Calculated properties

| Formula | System | Theory | Remark | Quadrupole coupling constant C_Q of ¹¹⁵In [MHz] |
|---|---|---|---|---|
| amorphous InGaZnO4 (cooled at 3 K/ps) | In atom (bonded to 5 O; 2.53 Å from the defect) at an O vacancy holding one H (charge +1; as H on metal; the missing O was bonded to 3 In and 1 Zn; nearest metals In at 2.1 Å, In at 2.1 Å, In at 2.5 Å, Zn at 2.7 Å and Ga at 3.1 Å) | LAK on r2SCAN geometries | such values missed their lab check, which had only other elements; a learned potential made the glass | 213 |